{"formula": "(010) facet of YF₃", "case": "reaction YBr2* + F* → Y vacancy + YFBr2(g) at a top Y atom (originally bonded to 8 F), surface area of 1.66 nm² per cell", "xc": "HSE06-D3(BJ)//r²SCAN+rVV10", "remark": "not checked against measurements", "E_des(etch product) [eV]": 5.95}
{"formula": "BN", "sg": "F-43m", "case": "recoiling B atom, bonded to 4 N, 184-atom cell at 0 K, kicked about 3° off [111], 3° from pointing at a bonded neighbour, on a line that passes 0.1 Å from the N atom 1.6 Å ahead, one trajectory after a recoil of 39.1 eV", "xc": "PBEsol on r²SCAN geometries", "remark": "not checked against measurements", "stored energy E_stored of the displacement damage after structural relaxation [eV]": 13.96}
{"formula": "In-Ga-O in the amorphous phase (In:Ga at. ratio 1:5)", "case": "O atom (bonded to 1 In and 3 Ga at 1.82 to 2.28 Å), melt-quench model no. 7, without defects", "xc": "HSE06 on r²SCAN geometries", "remark": "such values missed their lab check; a learned potential made the glass; the sign means little, as η is near 1", "NQCC C_Q for ¹⁷O [MHz]": 4.41}
{"formula": "ordered Hf₀.₅Zr₀.₅O₂", "sg": "#7", "case": "missing Hf atom, total magnetization (μB): 1 for q = -1, 0 for q = -2", "xc": "HSE", "remark": "such values missed their lab check", "FWHM at 0 K of the luminescence from electron capture by a centre of charge -1 [eV]": 0.62}
{"formula": "adsorbed SiHCl₃ on the Si-terminated (101̄2) surface of NbSi₂ at a preadsorbed Si coverage of 13.7 atoms nm⁻²", "case": "in-plane cell area 1.53 nm²", "xc": "r²SCAN+rVV10//rev-vdW-DF2", "remark": "the same calculation in rev-vdW-DF2 missed its lab check on clean surfaces; the layer has a lower arrangement that the search missed", "adsorption energy E_ads (negative = bound) [eV]": -0.48}
{"formula": "O vacancy near an interface of the Al-doped HfO₂/SiO₂ bilayer on Si(001)", "case": "0.2 Å into the amorphous HfO2 from interface 3, the second interface of SiO2 with HfO2, total charge 0, reaction: the O vacancy + H2 → 2 H on its cations", "xc": "r²SCAN + harmonic transition-state theory", "remark": "one path at one site in one model; may include a change elsewhere in the stack; only H's modes are counted; no tunnelling; not checked against measurements", "kH/kD for the forward reaction at 125 °C": 2.5, "kH/kD for the forward reaction at 400 °C": 2.1, "reverse H/D kinetic isotope effect at 125 °C": 2.0, "reverse H/D kinetic isotope effect at 400 °C": 1.7}
{"formula": "amorphous In-Ga-Zn oxide (In:Ga:Zn = 4:1:1)", "case": "mean spectrum of 8 random O atoms, defect-free, quenched sample 5, 1 eV broadening, energy scale calibrated to ZnO's measured peak", "xc": "LAK with a full core hole on r²SCAN geometries", "remark": "such values missed their lab check; a learned potential made the glass", "rising-edge energy at 0.25 Mb in the O K-edge absorption spectrum [eV]": 531.60, "centroid energy of the O K-edge absorption spectrum between 528 and 548 eV [eV]": 538.30, "O K-edge XANES peak energy (peak 1 of 2) [eV]": 533.6, "O K-edge NEXAFS peak energy (2nd peak out of 2) [eV]": 539.0}
{"formula": "a Si dangling bond (backed by two Si and one O) near the interface of HfO2 on Si(001)", "case": "0.4 Å into the Si from interface 1, the upper (001) face of Si against HfO2, total charge 0, reaction: Si-H + H′2 → Si-H′ + HH′", "xc": "r²SCAN", "remark": "one path at one site in one model; the products have a lower arrangement; the same calculation in HSE06 missed its lab check", "activation energy of the reverse reaction [eV]": 1.89, "ΔE = E_final − E_initial [eV]": 0.16}
{"formula": "Ga-Zn-O in the amorphous phase (Ga:Zn at. ratio 5:1)", "case": "O atom (neighbours Ga at 1.83 Å (which has 4 O), Zn at 1.91 Å (3 O), Ga at 1.99 Å (5 O); 2.87 Å from the defect) at an O vacancy holding one H (charge +1; as H on metal; the missing O was bonded to 2 Ga and 1 Zn; nearest metals Ga at 2.0 Å, Ga at 2.0 Å, Zn at 2.6 Å, Ga at 3.1 Å and Ga at 3.3 Å)", "xc": "HSE06 on r²SCAN geometries", "remark": "such values missed their lab check; a learned potential made the glass", "NQCC C_Q for ¹⁷O [MHz]": 6.03, "EFG tensor asymmetry": 0.21}
{"formula": "single Sb adatom on clean GaN(101̄0)", "xc": "transition-state theory on PBEsol with r²SCAN+rVV10's prefactor", "remark": "the same calculation in r2SCAN+rVV10 missed its lab check on barriers; the prefactor is assumed, and may be tenfold off", "hopping rate per path in the second easiest direction at 25 °C [s⁻¹]": 3.1e-15, "hopping rate per path in the second easiest direction at 100 °C [s⁻¹]": 7.8e-10, "hopping rate per path in the second easiest direction at 250 °C [s⁻¹]": 0.0012, "hopping rate per path in the second easiest direction at 400 °C [s⁻¹]": 3.0}
{"formula": "tetragonal germanium oxide", "case": "Ir on the Ge site, charge +1, spin 1, about D2h symmetry, nucleus: O with 2 Ge at 1.89 to 1.95 Å and 1 Ir at 1.93 Å, 1.93 Å from the atom with the most spin, mean of 4 alike", "xc": "HSE", "principal component of A(¹⁷O) with the smallest absolute value [MHz]": 4.39, "¹⁷O A-tensor eigenvalue of intermediate magnitude [MHz]": 5.12, "principal component of A(¹⁷O) with the largest absolute value [MHz]": -30.2, "core correction A1c to the ¹⁷O Fermi-contact hyperfine coupling [MHz]": 9.21}
{"formula": "monoclinic zirconium oxide", "sg": "#14", "case": "defect pair of La on the Zr site and Sc on the Zr site, charge -1, spin 1/2, about C1 symmetry, nucleus: Sc with 7 O at 2.03 to 2.66 Å, part of the defect, 2.04 Å from the atom with the most spin", "xc": "PBEsol on HSE06 geometries", "remark": "transition-metal guests' couplings missed their lab check; this charge is never the stable one", "Fermi contact hyperfine coupling of ⁴⁵Sc [MHz]": -7.05, "axial anisotropic part b of the scandium-45 hyperfine tensor (A∥ = a + 2b) [MHz]": 0.96}